Computed values

Ta3MoCo2 [Fmm2]; PET-OMat-S (machine-learned potential); formation energy: -0.20 eV per atom
orthorhombic TiSnGe2O8 [Imm2, no. 44]; PBEsol; static dielectric constant κ: 37.3
BaSrMgB2S6 [Cm], +2% biaxial strain in the (100) plane, other dimensions held; PBEsol; frequency of the lowest Γ-point optical mode (negative values denote imaginary frequencies): -63.03 cm^-1; average electronic part of the relative permittivity: 5.229; n_∞ (orientational average): 2.287
tetragonal Na2AlH5 [P4/mmm, no. 123]; SCAN (remark: doubtful: it includes the strain energy of another functional's geometry); formation energy: -0.22 eV per atom
cubic Cs2PoCl6 [Fm-3m, no. 225]; HISS; calculated band gap E_g: 4.51 eV
Al4PAs3 [R3m]; DD-r2SCANH; calculated band gap E_g: 2.27 eV
trigonal Sn3Pb3Si2 [P3m1, no. 156], +1% equibiaxial strain in (0001); LDA (remark: without LO-TO splitting); highest optical phonon frequency at Γ: 414 cm^-1
Sr2Mg3O5 [Immm], +1.6% uniaxial strain along [001]; HSE06; atomic volume: 13.0 Å³ per atom